Simulation summary

the reaction Ru(acac)* → Ru(CH3C(O)CC(CH3)O)* + H* on Ru/Si-terminated CsCl-type RuSi(110), acac: acetylacetonate by rev-vdW-DF2 (remark: this method missed its lab check; the barrier may be too low, as DFT didn't follow the whole path) => intrinsic activation energy of the surface step, from the adsorbed reactant 0.99 eV
H-transfer step from adsorbed SiHCl3 to the Ru(0001) surface, SiHCl3* → SiCl3* + H* by r²SCAN+rVV10//rev-vdW-DF2 (remark: the same calculation in rev-vdW-DF2 missed its lab check; it probably has a faster way to split; the saddle is mainly another motion than the bond's breaking) => intrinsic activation energy of the surface step, from the adsorbed reactant 0.20 eV, transition-state energy referenced to the vapor-phase reactant -0.62 eV